Computed values

compound; space group; theory; mean Bader basin volume V_Bader of Cu [Å3]; mean Bader basin volume V_Bader of Ag [Å3]; mean Bader basin volume V_Bader of Ga [Å3]
Ga8Ag2Cu; Immm, orthorhombic; DFT (r2SCAN); 14.6; 20.2; 17.6